Computed values

With r²SCAN+rVV10, we obtain for sulvanite Cu3NbTe4 a binding energy of a hydrogen-like donor of 152.3 meV, an orbital radius of a hydrogen-like donor of 4.8 Å and a static permittivity that screens a point charge of 9.8. With r²SCAN+rVV10, we obtain for CdZn3Se4 (space group P-43m) a binding energy of a hydrogen-like donor of 18.4 meV, an orbital radius of a hydrogen-like donor of 40.9 Å and a static permittivity that screens a point charge of 9.6. Calculations on Zn4Se3S (space group R3m) with r2SCAN yield a binding energy of a hydrogen-like donor of 24.5 meV, an orbital radius of a hydrogen-like donor of 31.5 Å and a static permittivity that screens a point charge of 9.3. With r2SCAN, we obtain for hafnium oxysulfide (HfOS) (space group P213) a binding energy of a hydrogen-like donor of 76.8 meV, an orbital radius of a hydrogen-like donor of 6.18 Å and a static permittivity that screens a point charge of 15.3. Calculations on MgHgZn2S4 (space group I-42m) with r2SCAN yield a binding energy of a hydrogen-like donor of 32.9 meV, an orbital radius of a hydrogen-like donor of 22.2 Å and a static permittivity that screens a point charge of 9.9. Calculations on AgZn2InS4 (space group I-42m) with LDA yield a binding energy of a hydrogen-like donor of 18.0 meV, an orbital radius of a hydrogen-like donor of 39.8 Å and a static permittivity that screens a point charge of 10.0. Calculations on Sc3InS6 (space group Fdd2) with r²SCAN+rVV10 yield a binding energy of a hydrogen-like donor of 39.9 meV, an orbital radius of a hydrogen-like donor of 8.5 Å and a static permittivity that screens a point charge of 19.7. Calculations on copper cadmium germanium sulfide (Cu2CdGeS4) (space group I-42m) with r2SCAN yield a binding energy of a hydrogen-like donor of 16.9 meV, an orbital radius of a hydrogen-like donor of 39.1 Å and a static permittivity that screens a point charge of 10.9. With r2SCAN, we obtain for K2PbIn2O6 (space group C2/m) a binding energy of a hydrogen-like donor of 96.5 meV, an orbital radius of a hydrogen-like donor of 8.7 Å and a static permittivity that screens a point charge of 8.8. With r2SCAN, we obtain for forsterite (dimagnesium silicate) a binding energy of a hydrogen-like donor of 172.4 meV, an orbital radius of a hydrogen-like donor of 6.3 Å and a static permittivity that screens a point charge of 6.8. With r2SCAN, we obtain for Be2Si2As3P (space group C2) a binding energy of a hydrogen-like donor of 59.2 meV, an orbital radius of a hydrogen-like donor of 11.4 Å and a static permittivity that screens a point charge of 10.4. With r2SCAN, we obtain for chalcopyrite silver aluminum disulfide (space group I-42d) a binding energy of a hydrogen-like donor of 62.0 meV, an orbital radius of a hydrogen-like donor of 15.3 Å and a static permittivity that screens a point charge of 7.6. With r2SCAN, we obtain for chalcopyrite AIS (space group I-42d) a binding energy of a hydrogen-like donor of 20.7 meV, an orbital radius of a hydrogen-like donor of 35.9 Å and a static permittivity that screens a point charge of 9.7. With r2SCAN, we obtain for CaHfN2 (space group R-3m) a binding energy of a hydrogen-like donor of 1.7 meV, an orbital radius of a hydrogen-like donor of 70.3 Å and a static permittivity that screens a point charge of 57.9. With r2SCAN, we obtain for Zn2SnS4 (space group I-42m) a binding energy of a hydrogen-like donor of 55.6 meV, an orbital radius of a hydrogen-like donor of 15.0 Å and a static permittivity that screens a point charge of 8.7. With r²SCAN+rVV10, we obtain for InSiS3 (space group R-3) a binding energy of a hydrogen-like donor of 35.4 meV, an orbital radius of a hydrogen-like donor of 19.7 Å and a static permittivity that screens a point charge of 10.5. With r2SCAN, we obtain for Ca2Ge (space group Fm-3m) a binding energy of a hydrogen-like donor of 26.2 meV, an orbital radius of a hydrogen-like donor of 17.2 Å and a static permittivity that screens a point charge of 15.9. With r2SCAN, we obtain for bismuth scandium oxide (BiScO3) (space group C2/c) a binding energy of a hydrogen-like donor of 9.4 meV, an orbital radius of a hydrogen-like donor of 22.9 Å and a static permittivity that screens a point charge of 33.9. Calculations on dolomite-type MgSn(BO3)2 with r2SCAN yield a binding energy of a hydrogen-like donor of 225.4 meV, an orbital radius of a hydrogen-like donor of 4.2 Å and a static permittivity that screens a point charge of 8.1. With r²SCAN+rVV10, we obtain for Hg2BeTe3 (space group Cmc21) a binding energy of a hydrogen-like donor of 4.3 meV, an orbital radius of a hydrogen-like donor of 105.2 Å and a static permittivity that screens a point charge of 15.9. With r2SCAN, we obtain for Hg2GeSiP4 (space group I-4) a binding energy of a hydrogen-like donor of 4.1 meV, an orbital radius of a hydrogen-like donor of 102.0 Å and a static permittivity that screens a point charge of 17.4. With r2SCAN, we obtain for Ca3VN3 (space group Cmcm) a binding energy of a hydrogen-like donor of 60.3 meV, an orbital radius of a hydrogen-like donor of 6.9 Å and a static permittivity that screens a point charge of 17.5. With r2SCAN, we obtain for Sr2SeS (space group R-3m) a binding energy of a hydrogen-like donor of 77.1 meV, an orbital radius of a hydrogen-like donor of 9.0 Å and a static permittivity that screens a point charge of 10.5. With r2SCAN, we obtain for ZnBeGe2N4 (space group Pc) a binding energy of a hydrogen-like donor of 43.6 meV, an orbital radius of a hydrogen-like donor of 17.1 Å and a static permittivity that screens a point charge of 9.7.